Task: estimate the LAK result for HfTiNi$_{3}$CuGa$_{2}$ (No. 156) (1 + 1 superlattice) (remark: doubtful: it includes the strain energy of another functional's geometry).
Answer: formation energy -0.42 eV per atom

Q: What does MACE-MPA-0 (machine-learned potential) give for the strontium calcium indium antimonide Sr$_{2}$CaIn$_{2}$Sb$_{4}$ (No. 12)?
A: The elastic Debye temperature is 153.0 K.

Task: estimate the DFT-HSE06 result for the gallium bismuth aluminum oxide GaBiAl$_{2}$O$_{6}$ (No. 146) (1 + 1 superlattice).
Answer: calculated band gap 3.83 eV

Q: What does DFT-r2SCAN give for NbGeO$_{4}$ (No. 113) (2 + 2 superlattice)?
A: The volume is 10.7 Å³ per atom.